Computed values

Ca₄Cu₃NiSi₈ (C2/m, no. 12) by DFT-PBEsol -> aggregate compressional wave velocity VP 5.925 km s⁻¹, transverse sound velocity vt of the polycrystalline aggregate 3.239 km s⁻¹, θD^el 413.4 K
CoFe₁₀Pd (C2/m, no. 12) by DFT-r2SCAN -> aggregate compressional wave velocity VP 5.722 km s⁻¹, transverse sound velocity vt of the polycrystalline aggregate 2.983 km s⁻¹, θD^el 433.3 K